First-principles data

[PBEsol ΔSCF on r²SCAN+rVV10 geometries] hydroxylated m-HfO2(001) at a bridging OH coverage of 7.6 nm⁻², surface Hf atom (bonded to 6 O, and to Cl of the adsorbate; 1.1 Å below the adsorbate-free surface's top heavy atom) beside intact adsorbed BCl3, coverage 0.95 per nm² (remark: its lab check passed, but had no case like this; less sure for a transition metal in a compound): XPS chemical shift of Hf 4f7/2 from the substrate component = 0.40 eV